Calculated properties

Q: What does GFN1-xTB (tight binding) give for L12 Ni₃Si (+6.75% shear strain between [110] and [001])?
A: The strain energy Es is 4.004 meV/atom and the shear component of the stress tensor is 1.374 GPa.

Task: estimate the GFN1-xTB (tight binding) result for rhombohedral As1 Ga4 In3 P6 [R3m, #160] (-3% biaxial strain in the (0001) plane).
Answer: strain energy Es 19.08 meV/atom and half-trace of the in-plane stress tensor (compression negative) -4.443 GPa

Task: estimate the PBEsol result for B3 AlP (+2% uniaxial strain along [110], other dimensions held).
Answer: strain energy Es 3.916 meV/atom and uniaxial tensile stress (negative in compression) 3.015 GPa

Task: estimate the WC result for rhombohedral Au1 H2 Li1 [R-3m, #166] (+3% uniaxial strain along [0001], other dimensions held).
Answer: strain energy Es 2.528 meV/atom and uniaxial tensile stress (negative in compression) 2.888 GPa

Task: estimate the PET-OMat-S+D3(BJ) (machine-learned potential) result for trigonal S5 Se1 Sn2 Zr1 [P3m1, #156] (-0.8% biaxial strain in the (0001) plane).
Answer: strain energy Es 1.377 meV/atom and half-trace of the in-plane stress tensor (compression negative) -1.224 GPa

Task: estimate the PBEsol result for CdMgZnSSe2 [Cc] (+1.5% uniaxial strain along [010], other dimensions held).
Answer: strain energy Es 1.496 meV/atom and uniaxial tensile stress (negative in compression) 1.308 GPa

Q: What does r2SCAN give for orthorhombic B2 S3 [Cmc2₁, #36] (-0.5% uniaxial strain along [100])?
A: The strain energy Es is 0.199 meV/atom and the uniaxial tensile stress (negative in compression) is -0.892 GPa.

Q: What does PET-OMat-S (machine-learned potential) give for MgZrIrIn [F-43m] (+3% uniaxial strain along [110], other dimensions held)?
A: The strain energy Es is 10.91 meV/atom and the uniaxial tensile stress (negative in compression) is 6.093 GPa.

Q: What does PET-OMAD-S (machine-learned potential) give for trigonal Al1 B5 N6 [P3m1, #156] (+2.25% biaxial strain in the (0001) plane, other dimensions held)?
A: The strain energy Es is 16.91 meV/atom and the half-trace of the in-plane stress tensor (compression negative) is 17.32 GPa.

Task: estimate the optB86b-vdW result for monoclinic Cd1 Hg3 O4 [Pm, #6] (-2% biaxial strain in the (010) plane).
Answer: strain energy Es 6.423 meV/atom and half-trace of the in-plane stress tensor (compression negative) -3.366 GPa

Q: What does AM05 give for rhombohedral Br1 Cs1 F2 [R-3m, #166] (+1.5% biaxial strain in the (0001) plane, other dimensions held)?
A: The strain energy Es is -0.031 meV/atom and the half-trace of the in-plane stress tensor (compression negative) is 0.299 GPa.

Task: estimate the LDA result for trigonal As3 Ga2 In2 P1 [P3m1, #156] (+3.6% uniaxial strain along [0001]).
Answer: strain energy Es 11.86 meV/atom and uniaxial tensile stress (negative in compression) 4.462 GPa

Task: estimate the GFN1-xTB (tight binding) result for moissanite-6H (SiC) (+1% biaxial strain in the (10-10) plane).
Answer: strain energy Es 3.145 meV/atom and half-trace of the in-plane stress tensor (compression negative) 4.412 GPa

Task: estimate the PET-OMat-S (machine-learned potential) result for hexagonal GaN (-1.2% uniaxial strain along [1-100]).
Answer: strain energy Es 1.609 meV/atom and uniaxial tensile stress (negative in compression) -3.600 GPa

Q: What does LDA give for CaZnP [C2/m] (+3% uniaxial strain along [010])?
A: The strain energy Es is 3.838 meV/atom and the uniaxial tensile stress (negative in compression) is 2.065 GPa.

Q: What does r2SCAN give for bct Si [I4/mmm, #139] (+1.5% uniaxial strain along [001], other dimensions held)?
A: The strain energy Es is 2.924 meV/atom and the uniaxial tensile stress (negative in compression) is 2.906 GPa.

Q: What does r2SCAN+D4 give for CdZn4Se2Te3 [R3m] (+2% uniaxial strain along [1-100])?
A: The strain energy Es is 2.108 meV/atom and the uniaxial tensile stress (negative in compression) is 1.250 GPa.

Task: estimate the PET-OMat-S (machine-learned potential) result for hexagonal Na1 O2 Y1 [P6₃/mmc, #194] (+2% uniaxial strain along [11-20]).
Answer: strain energy Es 3.231 meV/atom and uniaxial tensile stress (negative in compression) 3.587 GPa

Task: estimate the MEAM (force field) result for wurtzite AlN (+1% uniaxial strain along [0001]).
Answer: strain energy Es 0.800 meV/atom and uniaxial tensile stress (negative in compression) 2.476 GPa

Q: What does LDA give for 1T-SiTe₂ (-1.2% biaxial strain in the (0001) plane)?
A: The strain energy Es is 3.166 meV/atom and the half-trace of the in-plane stress tensor (compression negative) is -1.661 GPa.

Task: estimate the PET-OMat-S (machine-learned potential) result for TiMo7 [P4/mmm] (-3% biaxial strain in the (001) plane).
Answer: strain energy Es 40.76 meV/atom and half-trace of the in-plane stress tensor (compression negative) -14.33 GPa

Q: What does non-SCC DFTB (tight binding) give for orthorhombic tridymite (SiO₂) [C222₁, #20] (+0.5% biaxial strain in the (001) plane)?
A: The strain energy Es is 0.162 meV/atom and the half-trace of the in-plane stress tensor (compression negative) is 0.377 GPa.

Task: estimate the PBEsol result for trigonal Pb2 S1 Sn1 Te2 [P3m1, #156] (+1.6% biaxial strain in the (0001) plane, other dimensions held).
Answer: strain energy Es 5.092 meV/atom and half-trace of the in-plane stress tensor (compression negative) 1.648 GPa

Q: What does rVV10 give for monoclinic Ca1 Ge3 S4 [Pm, #6] (+1.2% biaxial strain in the (010) plane)?
A: The strain energy Es is 1.604 meV/atom and the half-trace of the in-plane stress tensor (compression negative) is 0.928 GPa.